r2SCAN run on Mo5Al2C3 (R-3m) finished: crystallographic density D_x = 7.414 g/cm³, avg. NN distance r_NN = 2.244 Å, unit-cell parameter a = 3.035 Å, unit-cell edge length c = 47.99 Å, average distance from the Mo site to its first coordination shell = 2.133 Å
PBEsol run on Sr₃CdO₄ (Pm-3m, no. 221) finished: crystallographic density D_x = 5.718 g/cm³, avg. NN distance r_NN = 2.517 Å, unit-cell parameter a = 5.034 Å, Cd-site bond length averaged over the 6 nearest neighbours = 2.517 Å